First-principles data

At the r2SCAN+rVV10 level, GeSbCl in P2/m shows a hole DOS effective mass of 0.65 m₀, an effective density of states in the valence band at 300 K of 1.3e+19 per cm³ and a valence-band separation E_v1 − E_v2 of 0.08 eV.